First-principles data

With PBE0-D3(BJ)//ωB97X-D3(BJ), we obtain for gas-phase oxidative addition of CH₄ at Rh(hfac)(CO) to form RhH(hfac)(CH₃)(CO) (hfac: hexafluoroacetylacetonate) (remark: the same calculation in ωB97M-V missed its lab check on transition metals' reaction enthalpies; a species has a lower, rearranged form) an enthalpy change of the reaction at 298 K of -41.2 kJ/mol.

With PW6B95-D3(BJ)//ωB97X-D3(BJ), we obtain for the gas-phase proton-transfer reaction ReCl₅ + H₂O₂ → Re(OOH)Cl₄ + HCl (remark: the same calculation in ωB97M-V missed its lab check on transition metals' reaction enthalpies; strong spin-orbit coupling is left out) an enthalpy change of the reaction at 298 K of -17.4 kJ/mol.

With ωB97M-V//ωB97X-D3(BJ), we obtain for the gas-phase abstraction VCl4 + CH3 → VCl3 + CH3Cl (remark: this method missed its lab check on transition metals' reaction enthalpies) an enthalpy change of the reaction at 298 K of -86.7 kJ/mol, a reaction Gibbs free energy (T = 100 °C, p = 1 bar) of -93.7 kJ/mol, a reaction Gibbs free energy (T = 200 °C, p = 1 bar) of -95.0 kJ/mol, a reaction Gibbs free energy (T = 300 °C, p = 1 bar) of -95.9 kJ/mol and a reaction Gibbs free energy (T = 400 °C, p = 1 bar) of -96.7 kJ/mol.

With RPBE//PBE0-D3(BJ), we obtain for the gas-phase reaction CH3CH2NH2 → C2H5 + NH2 (remark: not checked against measurements) a reaction enthalpy ΔrH at T = 298 K of 317.5 kJ/mol.